DFT results

chalcopyrite-ordered InGaAs2 / r2SCAN-L / calculated band gap: 0.3 eV; vs measured: Ga0.5In0.5As (alloy): band gap 0.8 eV (polycrystal, 100 K, direct, n = 5e16 to 2.5e18 cm-3, photoconductivity)
RuRh2Pd (R-3m) / HSE06 / calculated band gap: 0.0 eV
Ti4FeRh (101) surface (P4/mmm), 5.7 Å thick film / GGA-PBEsol / work function: 3.3 eV
Ta2MnFe (P4/mmm), (110) surface, 8.6 Å film / HSE06 (remark: doubtful: it includes the strain energy of another functional's geometry) / specific surface energy: 2.4 J/m2
Pd6Ag2Cu3 (R-3m), Cd incorporated on the Pd sublattice (next to 3 Ag and 9 Pd), with 16.7% cadmium / GGA-PBEsol / density of states within about 0.4 eV of the Fermi energy: 0.593 states/eV per atom
KSrBrI2 (Cmcm), S incorporated on the Br sublattice, with 25% sulfur / HSE06 / cell length a: 4.765 Å / unit-cell edge length b: 15.64 Å / c-axis lattice parameter: 11.21 Å / mean distance between the dopant and its 4 nearest neighbours: 3.203 Å / relative change in mean atomic volume: -0.199 %
ScZn2Ga2 (I4/mmm) / OFR2 (remark: doubtful: it includes the strain energy of another functional's geometry) / formation energy from the elements: -0.4 eV per atom
Ni4Zn3Ge (100) surface (I4/mmm), 5.7 Å thick film / LDA / density of states within about 0.2 eV of the Fermi energy: 0.554 states/eV per atom